Computed values

4H-SiC (space group P63mc, hexagonal), interstitial cobalt (Co_i) diffusion, path: the lowest for long-range travel within one plane, charge +1
functional: r²SCAN
remark: the supercell may bias an open shell's anisotropy; not checked against measurements
migration barrier at a hydrostatic volumetric strain of -1.5%: 2.138 eV
migration barrier at a hydrostatic volumetric strain of +1.5%: 1.876 eV
diffusion barrier at +2% equibiaxial strain in the (001) plane: 1.758 eV
Em under [100] uniaxial stress at -1% strain (most favourable orientation): 1.980 eV
Em under [100] uniaxial stress at +1% strain (most favourable orientation): 1.908 eV

B1 MgO, interstitial nitrogen (N_i) diffusion, path: the lowest for long-range travel, charge -1
functional: r²SCAN
remark: a rival form or path lies close; not checked against measurements
migration barrier at a hydrostatic volumetric strain of -1.5%: 1.295 eV
migration barrier at a hydrostatic volumetric strain of +1.5%: 1.250 eV
migration energy at -2% biaxial strain in the (001) plane for the most favorable orientation: 1.260 eV
migration energy at +2% biaxial strain in the (001) plane for the most favorable orientation: 1.196 eV
Em under [110] uniaxial stress at -1% strain (most favourable orientation): 1.280 eV
Em under [110] uniaxial stress at +1% strain (most favourable orientation): 1.207 eV